Simulation summary

crystal  symmetry  system  theory  remark  net spin moment (charge -4) [μB]
monoclinic HfO2  P21/c  Si on Hf's site next to Ti on Hf's site  HSE06  Si_Hf–Ti_Hf(-4) may not be converged  2